Simulation summary

At the r2SCAN+rVV10 level, Cl2 F1 In1 (#71) shows a density of states effective mass of holes of 12 mₑ, a valence band effective density of states Nv at 300 K of 1.1e+21 cm⁻³ and an energy offset between the first and second valence bands of 0.06 eV.
According to r2SCAN+U+rVV10, Br6 Fe1 Th1 (#15) has a density of states effective mass of holes of 12 mₑ, a valence band effective density of states Nv at 300 K of 9.9e+20 cm⁻³ and a ΔE to next VB (same spin) of 0.27 eV.
At the r2SCAN+rVV10 level, PaO2Cl (Cmcm) shows a density of states effective mass of holes of 1.2 mₑ, a valence band effective density of states Nv at 300 K of 3.4e+19 cm⁻³ and an energy offset between the first and second valence bands of 0.01 eV.
At the r2SCAN+rVV10 level, ordered Sr0.5Ca0.5I2 (#10) shows a density of states effective mass of holes of 1.1 mₑ, a valence band effective density of states Nv at 300 K of 3e+19 cm⁻³ and an energy offset between the first and second valence bands of 0.21 eV.